formula, space group, system, theory, remark, result
Zn2Sn2As3Sb, #1, -, SevenNet-0 (machine-learned potential), -, mean atomic volume 27.7 Å3/atom
LiRuBi2O6, #146, "neutral Bi vacancy defect (Vac_Bi) (site 1 of 2), 30 atoms per supercell", SCAN+rVV10, not the ground state, net magnetic moment of the simulation cell (spin only) 6 μB; maximum local spin moment 1.607 μB
AuAg4Sn, #38, "(010) surface plane, 9.2 Å thin film", r²SCAN, -, workfunction 4.40 eV
In2CrTeO8, #65, "Br-for-O substitution (Br_O) (next to 1 Cr), sublattice concentration 1/16", r²SCAN, -, net magnetic moment of the simulation cell (spin only) 5 μB; maximum local spin moment 2.304 μB
Mg5PdCu4, P4/mmm, "(110) surface, 8.8 Å film", r²SCAN, -, density of electronic states g(E) within roughly 0.2 eV on either side of the Fermi level 0.369 states/eV per atom
La3NbBi5, #193, -, r²SCAN, -, formation enthalpy -0.83 eV per atom
MgCdSTe, #123, -, HSEsol+SOC, -, calculated E_g 0.00 eV
IrPt3Sb8, R-3, -, PBEsol, -, mean atomic volume 22.3 Å3/atom
Ir2PdZn4, #139, "Cu-for-Pd substitution (Cu_Pd), sublattice concentration 1/4", r²SCAN, -, "lattice parameter along the a axis 5.951 Å; unit-cell parameter c 5.894 Å; ⟨d_NN⟩ (dopant site, 8-fold coordination) 2.551 Å; lattice volume change on a per-atom basis -0.625 %"
SrMgAl4, #191, "(10-10) surface plane, 4.0 Å thin film", r²SCAN, -, average distance from each atom to its closest neighbor 2.786 Å; slab thickness between the outermost nuclei 2.644 Å; separation of the closest pair of atoms 2.550 Å
Cd5HgTe6, P1, "Mn substituting for Cd (site 4 of 5), 1 in 10", HSE06, -, calculated largest E_g near the Fermi energy 1.163 eV; calculated HOMO-LUMO gap 1.163 eV; net magnetic moment of the simulation cell (spin only) 5 μB; maximum local spin moment 4.643 μB
Zr4CuC2N, R-3m, -, PBEsol, -, mean atomic volume 13.9 Å3/atom